| Crystal | Space group | Method | Result |
|---|---|---|---|
| Re3W2S6Se4 | Cm, monoclinic | r2SCAN+D3(BJ) | average distance between Re and its 6 nearest neighbours 2.454 angstrom |
| WReNb2Se8 | Cm, monoclinic | r2SCAN+D3(BJ) | average distance between Re and its 6 nearest neighbours 2.521 angstrom; average distance between W and its 6 nearest neighbours 2.536 angstrom |
| Re2VSe5Te | Cm | r2SCAN+D3(BJ) | average distance between Re and its 6 nearest neighbours 2.533 angstrom |